Computed values

Within DFT-LDA, Sr substituting for Ba (8-fold site) in Ba3SiO5 (space group I4/mcm) (1 in 12) (remark: doubtful: it includes the strain energy of another functional's geometry) is found to have a substitution energy of -0.19 eV.

Within GGA-PBEsol, a (110)-oriented film of Y₃Zn₂Ga (~8 Å thick, outermost Ga replaced by Sn) is found to have a mean distance to the nearest neighbour of 2.996 Å, a height between the outermost atoms of 5.903 Å and a distance from a replaced site to the nearest atom of the rest of the film of 3.075 Å.

CrPS3Te (space group C2/m) was studied in rVV10, where its formation energy equals -0.39 eV per atom.

Within r²SCAN, Ti₃Cu₄Ge₂ (101̄0) (space group P6̄2m) (21.2 Å slab) is found to have a mean distance to the nearest neighbour of 2.440 Å, a distance between the film's outermost nuclei of 19.94 Å and a shortest distance between two atoms of 2.359 Å.

Within HSE, AlBiS₂ (001) (space group P2/c) (11.8 Å slab) (remark: doubtful: it includes the strain energy of another functional's geometry) is found to have a surface energy of 0.30 J/m².

ordered AcLa₂O₄I₀.₅Br₀.₅ (space group I4/mmm) was studied in HSE, where its density equals 6.527 g/cm³, its mean distance to the nearest neighbour equals 2.528 Å, its lattice constant a equals 5.890 Å, its lattice constant c equals 19.72 Å, its mean distance from I to its 20 nearest neighbours equals 3.935 Å and its mean distance from Br to its 20 nearest neighbours equals 3.935 Å.

A neutral C interstitial in Y5Ge3 (space group Fmmm) (32-atom cell) was studied in r²SCAN, where its largest shift of a host atom equals 0.456 Å.

Within PET-OMat-S (machine-learned potential), Sc₃RuRh₂Ga₃ (space group P6̄2m) (remark: without LO-TO splitting) is found to have a highest zone-center phonon of 243 cm⁻¹.